otherwise H-covered Si(110), reaction GeH4(g) → GeH3* + H* (dissociative adsorption) at two bonded surface atoms (bare Ge and bare Ge), 1.25 nm² cell | r²SCAN+rVV10 | interatomic distance of the newly created Ge-Ge bond in the reaction product: 2.43 angstrom | interatomic distance of the newly created H-Ge bond in the reaction product: 1.54 angstrom
2×1-reconstructed Ge(100) with both atoms of each dimer terminated by one H apiece, reaction Ge2H6 → GeH2(GeH3)* + H*, 1.28 nm² supercell | r²SCAN+rVV10 | length of the new Ge-Ge bond in the product: 2.42 Å | interatomic distance across the newly formed H–Ge bond in the relaxed product: 1.53 angstrom